GaCoSc₂, slab cut parallel to the (110) plane, ca. 9 Å thick, outermost gallium exchanged for ruthenium by PBEsol → density of states N(E) averaged over approximately EF ± 0.2 eV 1.000 states/eV per atom, spin polarisation in the vicinity of the Fermi level -1.44 %